- Y3CuGa3Ge2 [P-62m]: r2SCAN meta-GGA optical absorption per unit volume of a small spherical particle in water between 400 and 700 nm 11 μm²/μm³, optical absorption per unit volume of a small spherical particle in water between 700 and 1350 nm 4.0 μm²/μm³
- Cu3InPd4 [I4/mmm, no. 139]: r2SCAN meta-GGA optical absorption per unit volume of a small spherical particle in water between 400 and 700 nm 21 μm²/μm³, optical absorption per unit volume of a small spherical particle in water between 700 and 1350 nm 5.0 μm²/μm³